1. Au-In-Bi compound Au4In7Bi (space group P-43m), neutral In vacancy (V_In) (site 2 of 3), relative to the pure elements, supercell of 24 atoms: SOGGA E_form 1.22 eV
2. Ag-Cu compound AgCu4 (space group P4/nmm), (101)-oriented surface, t_film = 10.7 Å: WC (remark: doubtful: it includes the strain energy of another functional's geometry) surface formation energy 1.62 J/m^2
3. titanium niobium carbide (TiNb4C4) (space group I4/m), (001)-oriented surface, t_film = 6.7 Å: r2SCAN+SOC calculated VBM–CBM gap 0.00 eV
4. In4SnSe8 (space group R3m), P substituting for Se (next to 3 In), 1 in 16: DFT (r2SCAN) unit-cell parameter a 7.979 Å, c 19.39 Å, average distance from the impurity site to the 3 nearest atoms 2.560 Å, lattice volume change on a per-atom basis -0.004 %
5. Hf-Rh-Pt-Al compound HfRhPtAl (space group I-4m2), Ga atom occupying an Al lattice site (Ga_Al), 1 of 8 replaced: OFR2 ΔE_sub 0.37 eV
6. Al4AsGa4N7 (space group Cm), neutral Ga vacancy (V_Ga) (site 1 of 4), supercell of 32 atoms: DFT (LDA) (remark: doubtful: a missing or small moment may come from starting with too little spin, or none) N(E) within ~0.4 eV of EF 0.159 states/eV per atom
7. InGa3P3Sb (space group Pm), neutral In-on-P antisite (next to 4 Ga), 32-atom cell, from the pure elements: r2SCAN+rVV10 (remark: doubtful: it includes the strain energy of another functional's geometry) E_form 1.83 eV
8. BiO8SbSc2 (space group Cmmm): SevenNet-l3i5 (machine-learned potential) ΔHf -2.14 eV per atom
9. Ga3In2P3S3 (space group Pm), neutral Ga vacancy (V_Ga) (next to 3 P and 1 S), supercell of 33 atoms: DFT (r2SCAN) (remark: doubtful) net magnetic moment of the simulation cell (spin only) 0.333 Bohr magnetons, maximum atom-resolved spin moment 0.148 Bohr magnetons
10. Sr2FeTaO6 (space group P21/c), (010) surface, 11.2 Å film: MACE-MPA-0 (machine-learned potential) (remark: not the ground state) surface formation energy 1.09 J/m^2
11. Mn5Si3-type Si3Y5, Pd atom occupying an Y lattice site (Pd_Y) (8-fold site), 5% Pd doping: hybrid DFT (HSE06) N(E) within ~0.4 eV of EF 0.382 states/eV per atom
12. ZnB2CrO6 (space group R-3, rhombohedral), neutral B-on-Zn antisite defect, simulation box of 40 atoms: DFT (r2SCAN) average displacement of first-nearest-neighbor atoms away from the defect site -0.123 Å, largest displacement magnitude among host-lattice atoms 0.411 Å